DFT results

Formula	Case	Functional	Remark	Charge state at the electrode's Fermi level [e]	Number of Bader electrons that the electrode gains from the defect	Bader charge of the F atom [e]	Length of the F atom's shortest bond, to Hf [Å]
F-substituted O site in an a-HfO2 stack with TiN(001) electrodes on both sides and 5.2 more O per square nanometre	site in the amorphous HfO2 film with 4 Hf bonds, 9.5 Å from the electrode's outermost plane at interface 1, 8.6×10¹³ cm⁻²	r2SCAN	one site in one model	1	0.34	-0.82	2.2